Compound & Space group & System & Method & Result \\
\hline
SrRuTeO6 & P312 & - & DFT (PBEsol) & net spin moment 0.2 μ_B/atom \\
cubic intermetallic Nb$_{7}$Ru & Im$\bar{3}$m, no. 229 & uniaxially strained by +3% along [001] & HISS & DOS near E$_{F}$ (about ±0.2 eV) 0.903 states/eV per atom; E$_{strain}$ 8.928 meV/atom; uniaxial stress (+ tensile, − compressive) 6.236 GPa \\